Simulation summary

low-density non-crystalline InGaZnO<sub>4</sub> (mass density 5.24 g/cm³), Zn atom (bonded to 4 O; 3.28 Å from the defect) at interstitial H (charge -1; as a hydroxyl; nearest metals Zn at 2.7 Å, In at 2.7 Å, Ga at 3.0 Å, Ga at 3.1 Å and In at 3.2 Å) | LAK on r²SCAN geometries (remark: such values missed their lab check; a learned potential made the glass; metals trap two of the electrons, and in HSE06 such forms are almost never as stable as charge +1; includes a lasting rearrangement of the glass) | C_Q (e²qQ/h) of ⁶⁷Zn 35.6 MHz